First-principles data

According to r2SCAN+U, Mn3TiP6Te2O24 (space group R3) has a volumetric mass density of 3.54 g/cm3.
According to DFT-r2SCAN, Y3RuO6 (space group R-3) has a first-order pressure coefficient of the electronic gap of -2.3 meV/GPa, a calculated dE_g/d ln V of 0.38 eV, a calculated volume deformation potential of the minimum direct band gap of 0.34 eV, a fractional change in magnetic moment per fractional change in volume of 0.09 and a bulk modulus (K) of 168 GPa.
At the DFT-r2SCAN level, CsCuInP6O18 (space group P-1) shows a m_e* along a of 3.5 m_e.
According to r2SCAN+rVV10, C10H10N4O (space group Cc) has a V_zz at the O nucleus of -21.0 ×10²¹ V/m², an O-site field-gradient asymmetry parameter of 0.66, a magnitude of the O quadrupole coupling constant of 13.0 MHz and an O NQR frequency ν_NQR (highest line) of 3.63 MHz.
At the DFT-r2SCAN level, Li2Pb9(P4O13)2(P2O7)2 (space group P-1) shows a number of electrons in occupied 2p states per O atom of 5.0 and an occupied O 2p band center relative to the valence band maximum of -3.03 eV.
At the DFT-HSE06 level, Pr2NiCoO6 (space group R-3) (remark: 4f levels left out) shows a calculated energy gap of 1.3 eV.
According to r2SCAN+rVV10, Na3Ba2PaSe6 (space group C2/m) has an energy above the hull (EAH) of 23 meV atom⁻¹, an atomization energy per atom of 4.37 eV atom⁻¹, a volumetric mass density of 4.91 g/cm3 and a SOC-corrected formation energy of -1.800 eV atom⁻¹.
At the DFT-r2SCAN level, Ca2Ti2O5Se2 (space group C2/m) shows a mean atomic volume of 16 Å3/atom.
At the r2SCAN+rVV10 level, C10H10Br2Cl6N2Sn (space group P21/c) shows a conduction-band density-of-states effective mass of 2.3 m_e, a CB effective density of states at 300 K of 8.5e+19 per cm³, an E_CB2 − E_CB1 of 0.00 eV, a hole effective mass m_p* of 12 m_e, a hole DOS mass m_dh of 10 m_e and an effective density of states at the valence band edge at 300 K of 8.5e+20 per cm³.
According to DFT-r2SCAN, Y2H2TeSe (space group P-3m1) has a number of electrons in occupied 4d states per Y atom of 2.0, a number of electrons in occupied 1s states per H atom of 1.2, an occupied H 1s band center relative to the valence band maximum of -3.22 eV, a number of electrons in occupied 5s states per Te atom of 1.6, an occupied Te 5s band center relative to the valence band maximum of -10.55 eV and a number of electrons in occupied 5p states per Te atom of 4.5.
At the r2SCAN+rVV10 level, PdV2Te6 (space group C2/m) shows a calculated E_gap with SO coupling of 0.00 eV.
At the DFT-r2SCAN level, HfCo4Au (space group F-43m) shows a partial DOS of Hf 5d states at E_F per eV and Hf atom of 0.68, a partial DOS of Co 3d states at E_F per eV and Co atom of 1.16 and a partial DOS of Au 5d states at E_F per eV and Au atom of 0.13.
At the DFT-r2SCAN level, V12FeSn3 (space group Pmmm) shows a partial DOS of V 3d states at E_F per eV and V atom of 1.15, a partial DOS of Fe 3d states at E_F per eV and Fe atom of 0.79, a partial DOS of Sn 5s states at E_F per eV and Sn atom of 0.014 and a partial DOS of Sn 5p states at E_F per eV and Sn atom of 0.14.
According to r2SCAN+rVV10, Rb2SeBr4Cl2 (space group I4/mmm) has an effective mass of conduction electrons within the a–b plane of 0.37 m_e and a c-axis electron effective mass of 0.63 m_e.
According to r2SCAN+rVV10, LiPbBiBr6 (space group P-31c) has a Li–Br nearest-neighbor distance of 2.73 Å, a Bi–Br nearest-neighbor distance of 2.86 Å and a Pb–Br nearest-neighbor distance of 3.02 Å.
At the r2SCAN+rVV10 level, C8H6ClNO4 (space group P-1) shows a V_zz at the N nucleus of -1.87 ×10²¹ V/m², a N-site field-gradient asymmetry parameter of 0.31, a magnitude of the N quadrupole coupling constant of 0.923 MHz, a N NQR frequency ν_NQR (highest line) of 0.763 MHz, a V_zz at the Cl nucleus of 37.0 ×10²¹ V/m² and a Cl-site field-gradient asymmetry parameter of 0.22.
According to DFT-r2SCAN, ZrNi2ZnAl4 (space group I4/mmm) has a reflectance at a wavelength of 450 nm of 46 %, a reflectance at a wavelength of 550 nm of 45 %, a reflectance at a wavelength of 633 nm of 44 % and a reflectance at a wavelength of 650 nm of 44 %.
At the r2SCAN+rVV10 level, Li2TlSbCl6 (space group R-3) shows an average Li Bader charge of 0.91 e, an average Tl Bader charge of 0.79 e, an average Sb Bader charge of 1.70 e and an average Cl Bader charge of -0.72 e.
At the DFT-r2SCAN level, hilgardite-type Pb2B5O9Br shows an incompressibility of 74 GPa.
At the r2SCAN+rVV10 shifted to the HSE06 gap level, CsICl3 (space group I4/mmm) shows a long-wavelength limit of the optical refractive index n_∞ of 2.27, an ε_inf of 5.15, a refractive index at 589 nm of 3.02, a Δn(λ → ∞) of 0.381, a birefringence Δn at 589 nm of 1.174 and a direct absorption onset at α = 1 μm⁻¹ of 2.37 eV.
At the DFT-r2SCAN level, Y3Pt2AuIn3 (space group P-62m) shows an average imaginary part of the interband relative permittivity (800–2500 nm) of 20.
According to DFT-r2SCAN, PaFe3B (space group Pm-3m) has a magnitude of the Pa spin magnetic moment with spin-orbit coupling of 0.61 μ_B, a magnitude of the Fe spin magnetic moment with spin-orbit coupling of 1.07 μ_B and a total spin magnetic moment with spin-orbit coupling of 2.00 μB per formula unit.
According to DFT-r2SCAN, Cs2KMg2F7 (space group I4/mmm) has a formation enthalpy of -3.4 eV atom⁻¹.
According to r2SCAN+rVV10, Ra2Ca2Bi2O (space group I4/mmm) has an incompressibility of 39 GPa.
According to r2SCAN+rVV10, Cs2BeVS4 (space group Fddd) has a vanadium site moment of 0.94 μ_B.
According to DFT-r2SCAN, HfZr2C3 (space group C2/m) has a real part of the dielectric constant at a wavelength of 633 nm of 3.5 and an imaginary part of the dielectric function at 633 nm of 15.
At the DFT-r2SCAN level, YbB2C (space group P4_2/mbc) shows a mean atomic volume of 10 Å3/atom.
According to DFT-r2SCAN, La2Ni4InSb3 (space group P-4m2) has an imaginary part of the interband dielectric function at 0.5 eV of 48, an imaginary part of the interband dielectric function at 0.75 eV of 27, an imaginary part of the interband dielectric function at 1 eV of 18, an imaginary part of the interband dielectric function at 1.25 eV of 15, an imaginary part of the interband dielectric function at 1.5 eV of 14 and an imaginary part of the interband dielectric function at 2 eV of 15.
According to DFT-r2SCAN, MgTaNi2 (space group P4/mmm) has a single-crystal elastic constant C11 of 153 GPa, a single-crystal elastic constant C12 of 106 GPa, a single-crystal elastic constant C13 of 113 GPa, a single-crystal elastic constant C33 of 184 GPa, a single-crystal elastic constant C44 of 94.4 GPa and a single-crystal elastic constant C66 of 50.8 GPa.
According to DFT-r2SCAN, KHSeO3 (space group P-1) has an average QTAIM atomic volume of K of 19.3 Å^3, an average QTAIM atomic volume of H of 1.6 Å^3, an average QTAIM atomic volume of Se of 15.6 Å^3 and an average QTAIM atomic volume of O of 16.3 Å^3.
According to DFT-r2SCAN, Y2MgFeC (space group P4/mmm) has a real part of the dielectric constant at a wavelength of 633 nm of 5.6 and an imaginary part of the dielectric function at 633 nm of 19.
According to DFT-r2SCAN, Sr3Ir2As4 (space group C2/m) has a single-crystal elastic constant C11 of 64.8 GPa, a single-crystal elastic constant C12 of 44.9 GPa, a single-crystal elastic constant C13 of 32.2 GPa, a single-crystal elastic constant C22 of 140 GPa, a single-crystal elastic constant C23 of 12.7 GPa and a single-crystal elastic constant C33 of 97.8 GPa.